Computed values

Au3In4Sn2 (P-3m1) (P-3m1 atomic arrangement with 67% mixed pairs) was studied in PBE (remark: doubtful: it includes the strain energy of another functional's geometry), where its energy relative to the P3m1 order equals -0.084 meV/atom. Within PBEsol+U, Li2SnMoO6 (R-3) is found to have a volume of 10.7 Å³ per atom.